compound & case & theory & remark & isotropic ²⁷Al hyperfine coupling a [MHz] & axial ²⁷Al hyperfine coupling b (A∥ = a + 2b) [MHz] \\
\hline
sapphire (Al2O3) & nearest-neighbor H_i–Ge_Al pair, charge -1, spin 1/2, about C3 symmetry, nucleus: Al with 6 O at 1.90 to 1.93 Å, 2.99 Å from the atom with the most spin & PBEsol on HSE06 geometries & the isotropic part lacks core polarization & -3.99 & 0.73 \\
2H-AlN & Si_N center, charge 0, spin 1/2, about C1 symmetry, nucleus: Al with 3 N at 1.85 to 1.89 Å and 1 Si at 2.26 Å, 2.26 Å from the atom with the most spin & HSE06 hybrid DFT & the isotropic part lacks core polarization & 92.1 & 16.5 \\